r2SCAN run on TaW₂N₃ in #8 finished: mean bond length between the W site and its 6 nearest neighbours = 2.210 Å
PBE run on W₃NbO₈ in #10 finished: mean bond length between the W site and its 6 nearest neighbours = 2.028 Å
PBE run on ZrW₂N₃ in #12 finished: mean bond length between the W site and its 6 nearest neighbours = 2.208 Å
PBE run on Li2WO3 in C2/c finished: mean bond length between the W site and its 6 nearest neighbours = 2.073 Å
PBE+D3(BJ) run on WPtS₄ in #10 finished: mean bond length between the W site and its 6 nearest neighbours = 2.413 Å
r2SCAN run on SnWTe4 in P2/m finished: mean bond length between the W site and its 6 nearest neighbours = 2.739 Å
PBE run on HfWV2O8 in P2 finished: mean bond length between the W site and its 6 nearest neighbours = 1.947 Å
PBE run on WPtPd₂Si₄ in #6 finished: mean bond length between the W site and its 6 nearest neighbours = 2.522 Å
PBE run on VWNbO₆ in #8 finished: mean bond length between the W site and its 6 nearest neighbours = 2.025 Å
r2SCAN+D3(BJ) run on Nb₂W₂Se₅Te₃ in #6 finished: mean bond length between the W site and its 6 nearest neighbours = 2.637 Å
r2SCAN run on Ta₃W₂C₅ in #12 finished: mean bond length between the W site and its 6 nearest neighbours = 2.224 Å
rev-vdW-DF2 run on PtWSe₄ in #10 finished: mean bond length between the W site and its 6 nearest neighbours = 2.552 Å
PBE run on HfW₃O₈ in #12 finished: mean bond length between the W site and its 6 nearest neighbours = 2.029 Å
LDA run on HfWV₂S₈ in #10 finished: mean bond length between the W site and its 6 nearest neighbours = 2.375 Å
PBEsol run on HfZr4WN6 in Pm finished: mean bond length between the W site and its 6 nearest neighbours = 2.211 Å
PBEsol run on Nb₂TiWS₈ in #8 finished: mean bond length between the W site and its 6 nearest neighbours = 2.400 Å